1. the reaction SiFI* → SiI* + F* on Si-terminated NbSi2(10-12): RPBE//rev-vdW-DF2 (remark: the surface itself rearranges) activation barrier from the adsorbed reactant 0.45 eV
2. AlMeCl2 adsorbed on bare Ir(111), molecular adsorption, coverage 0.98 nm⁻²: r²SCAN+rVV10 deformation energy of the surface 0.36 eV, deformation energy of the adsorbate 2.70 eV, interaction energy of the deformed adsorbate and surface -5.39 eV, nonlocal dispersion term of the adsorption energy -0.59 eV
3. gas-phase reaction Hf(CH3O)3Cp + SiH(NH2)3 → HfH(CH3O)3 + Si(NH2)3(cyclo[CHCHCHCHCH]), second reactant: a molecular model of a hydride on nitride; surface modeled: silicon nitride: PW6B95-D3(BJ)//ωB97X-D3(BJ) (remark: not checked against measurements; the saddle lies below the separated products; another of the model's groups binds in the highest saddle, which may lie too low) activation enthalpy at 298 K (from separated reactants, singlet path) 93.4 kJ/mol
4. amorphous InGaZnO4 (cooled at 3 K/ps), O atom (neighbours Ga at 1.88 Å (which has 4 O), Ga at 2.03 Å (5 O), In at 2.12 Å (5 O); 2.09 Å from the defect) at an O vacancy (charge +2; the missing O was bonded to 1 In, 1 Ga and 2 Zn; nearest metals Ga at 1.9 Å, In at 2.1 Å, Zn at 2.5 Å, Zn at 2.5 Å and In at 3.7 Å): r²SCAN ΔSCF (remark: not checked against measurements; a learned potential made the glass; without the cell's charged background, about 0.2 eV higher per unit of positive charge) core-level O 1s binding-energy shift (relative to its element's mean in the defect-free film) 0.35 eV
5. gaseous B(NMe2)2, name: bis(dimethylamido)boron: r²SCAN-D4//ωB97X-D3(BJ) (remark: not checked against measurements; the ion is at best metastable) adiabatic electron affinity -0.23 eV, anion vertical detachment energy 0.06 eV
6. SiHBr3* dissociation to SiHBr2* + Br* over the hexagonal MoSi2(10-11) surface with Si termination: harmonic transition-state theory on RPBE//rev-vdW-DF2 (remark: the saddle is mainly another motion than the bond's breaking; further bonds break past the saddle; the reactant is unbound in this method, so this means little) log10 of the forward rate constant in s⁻¹ (200 °C) 6.5, log10 of the forward rate constant in s⁻¹ (300 °C) 7.5, log10 of the forward rate constant in s⁻¹ (400 °C) 8.3
7. surface reaction Al(C2H5)2F_ads → Al(C2H5)2_ads + F_ads on CoAl(110), Al/Co termination: rev-vdW-DF2 (remark: further bonds break past the saddle) Al-F distance in the transition state (breaking bond) 2.81 Å, magnitude of the transition state's imaginary frequency (rigid slab) 76 cm-1, net Bader charge on the adsorbate in the transition state -0.19 e, zero-point correction to the forward barrier -0.04 eV
8. zinc-blende GaAs, Sc substituting for Ga, neutral charge state: r²SCAN + T-matrix and Boltzmann transport (remark: this method missed its lab check) lattice thermal conductivity at 300 K (1e17 defects/cm³) 42.5 W/(m K), lattice thermal conductivity at 300 K (1e18 defects/cm³) 42.1 W/(m K), lattice thermal conductivity at 300 K (1e19 defects/cm³) 38.7 W/(m K), lattice thermal conductivity at 300 K (1e20 defects/cm³) 25.8 W/(m K), lattice thermal conductivity at 300 K (1e21 defects/cm³) 11.5 W/(m K)
9. the reaction cyclo[C(CH)CCCCHCH]* → cyclo[C(C)CCCCHCH]* + H* on Ru(10-15): RPBE//rev-vdW-DF2 activation barrier from the adsorbed reactant 0.57 eV
10. gas-phase reaction SiH2(CH3)2 → SiHCH3 + CH4: transition-state theory on ωB97M-V//PBE0-D3(BJ) with Lindemann falloff (remark: this method missed its lab check on main-group rates) log10 of the rate constant in s⁻¹ (300 °C, in 100 Pa of N2) -14.4
11. gas-phase reaction GeH2(SMe2) → GeH2 + Me2S: a collision-limit estimate on CCSD(T)//PBE0-D3(BJ) (remark: not checked against measurements) log10 of an upper bound on the high-pressure rate constant in s⁻¹ (200 °C) 6.7, log10 of an upper bound on the high-pressure rate constant in s⁻¹ (300 °C) 8.4, log10 of an upper bound on the high-pressure rate constant in s⁻¹ (400 °C) 9.6
12. amorphous SiO2 with 4.1 OH per nm², reaction MoF6 → MoF5* + F* at a full inhibitor layer of acetylacetone (enol) (bound by Hacac → C5H7O2* + H*; 0.7 per nm²), 1.45 nm² cell, gas at 10 Pa: transition-state theory on optB88-vdW//r²SCAN+rVV10 (remark: not checked against measurements; a product has no bond to the surface, and might desorb; from a constrained structure, not a true saddle; one patch of a glass that a learned potential made; the product can fall back, so it assumes a further step that takes 1 s; the slab has a lower form; with estimated vibrations) log10 of the net rate per site in s⁻¹, ignoring competing reactions (250 °C) -2.4, log10 of the net rate per site in s⁻¹, ignoring competing reactions (400 °C) -3.9, log10 of the net rate per site in s⁻¹, ignoring competing reactions (550 °C) -5.4
13. gadolinium–germanium co-doped tetragonal ZrO2 (P42/nmc), on 6.25% and 3.12% of cation sites respectively, with 1.56% of O sites vacant as compensation, cell and ions relaxed to zero stress, single Zr29Gd2GeO63 SQS cell: DFT-LDA (remark: not checked against measurements) shortest edge of the pseudocubic cell 5.057 Å, middle edge of the pseudocubic cell 5.057 Å, longest edge of the pseudocubic cell 5.096 Å
14. amorphous phase of In-Ga-Zn-O with 1:3:2 cation stoichiometry, O atom (bonded to 2 Ga and 1 Zn; 2.28 Å from the defect) at interstitial H (charge -1; as a hydroxyl; nearest metals Zn at 2.6 Å, In at 2.6 Å, In at 2.7 Å, Ga at 3.0 Å and Ga at 3.1 Å): DFT (r2SCAN) (remark: not checked against measurements; a learned potential made the glass; metals trap two of the electrons, and in HSE06 such forms are almost never as stable as charge +1; without the cell's charged background, about 0.2 eV higher per unit of positive charge; with the core hole its sign may differ) initial-state O 1s binding-energy shift (relative to its element's mean in the defect-free film) 0.29 eV, initial-state O 1s binding-energy shift (relative to the same atom without the defect) 0.19 eV
15. CH2CCHCCH on Al/Rh-terminated RhAl(110): optB88-vdW//rev-vdW-DF2 (remark: the same calculation in rev-vdW-DF2 missed its lab check) adsorption energy (negative if bound) -3.11 eV, formation energy (against CH4(g) and H2(g)) 6.13 eV
16. the gas-phase ligand exchange SiCl4 + AlH(CH3)2 → SiHCl3 + Al(CH3)2Cl: ωB97X-D3(BJ) Si-Cl distance (reacting bond in the first reactant) 2.02 Å, Si-Cl Mayer bond order (reacting bond in the first reactant) 1.25, Hirshfeld charge on the Si in the first reactant 0.34 e, Al-H distance (reacting bond in the second reactant) 1.59 Å, Al-H Mayer bond order (reacting bond in the second reactant) 0.94, Hirshfeld charge on the Al in the second reactant 0.55 e